First-principles data

- zinc blende SiGe (F-43m, #216): rev-vdW-DF2 bulk elastic modulus 73 GPa
- ZnSn5O6 (P4mm, #99): PBE+D3(BJ) calculated Eg^dir 1.188 eV
- SnGeO2, atomically thin sheet: PBE0@PBE (remark: doubtful) electron affinity (EA) 2.61 eV
- HgZn3Te4 (P3m1, #156): Stillinger-Weber (force field) volume per atom 29.6 Å3/atom
- IrRhNiAl3 (P3m1, #156): SevenNet-0 (machine-learned potential) elastic stiffness constant C44 19.53 GPa, Poisson's ratio (Voigt–Reuss–Hill average) 0.439, longitudinal wave velocity of the polycrystalline aggregate 4.959 km s⁻¹, S-wave velocity of the polycrystalline material 1.639 km s⁻¹, Debye temperature from elastic wave velocities 234.4 K
- Mg4MnO5 (I4/mmm, #139), -2% biaxial strain parallel to (001): GGA-PBEsol cell length a 2.935 Å, c lattice constant 21.75 Å, density 4.117 g/cc, average nearest-neighbor distance 2.075 Å, minimum distance from Mn to its nearest neighbors 2.075 Å, distance from manganese to the furthest atom in its first coordination sphere 2.258 Å
- Sn3Ge4Te7 (C2/m, #12), -3% biaxial strain parallel to (010): PET-MAD-S 1.6 (machine-learned potential) strain energy 14.98 meV atom⁻¹, average in-plane stress (tensile positive) -2.900 GPa
- zinc oxide, +1% uniaxial deformation along [1-100]: PW91 calculated electronic band gap 0.93 eV [observed: unstrained ZnO (P63mc): band gap 3.2 eV (bulk)]